r²SCAN+SOC predicts that ordered Hf0.75Ti0.25TaSi [Amm2] ((001)-plane biaxial strain: +2%) has a density of states within about 0.4 eV of the Fermi energy of 0.517 states/eV per atom.
vdW-DF-cx gives RuSn2 [I4/mcm] a density of states within about 0.4 eV of the Fermi energy of 0.683 states/eV per atom.
OFR2 gives ordered NbW0.25Mo0.75 [I4/mmm] (I4/mmm site ordering, fraction of unlike pairs = 50%) a density of states within about 0.4 eV of the Fermi energy of 0.720 states/eV per atom.
MS-PBEl predicts that Fe3Zn [R-3m] (FM ordering) has a density of states within about 0.4 eV of the Fermi energy of 0.772 states/eV per atom, a spin polarization ratio near the Fermi energy of -52.66 % and a maximum atom-resolved spin moment of 2.736 μ_B.
PBEsol predicts that MnRu4Pb3 [I4/mmm] ((001)-plane biaxial strain: -0.8%) has a density of states within about 0.4 eV of the Fermi energy of 0.635 states/eV per atom, a maximum atom-resolved spin moment of 3.463 μ_B, a strain energy of 1.749 meV atom⁻¹ and an average in-plane stress (tensile positive) of -2.112 GPa.
r2SCAN gives Ge2Si5C5Sn2 [R3m] a density of states within about 0.4 eV of the Fermi energy of 0.117 states/eV per atom.
HSEsol predicts that Nb10Mo [C2/m] has a density of states within about 0.4 eV of the Fermi energy of 0.984 states/eV per atom.
optPBE-vdW predicts that Fe4CoNi15 [P4/mmm] (-3% uniaxial deformation along [110]) has a density of states within about 0.4 eV of the Fermi energy of 1.014 states/eV per atom, a spin polarization ratio near the Fermi energy of -64.43 % and a maximum atom-resolved spin moment of 2.793 μ_B.